Simulation summary

K2In7Bi (space group P-4m2)
functional: r²SCAN+rVV10
formation energy per atom: -0.22 eV atom⁻¹

MgCdZn2S4 (space group I-42m)
functional: HSE06
calculated band gap: 3.22 eV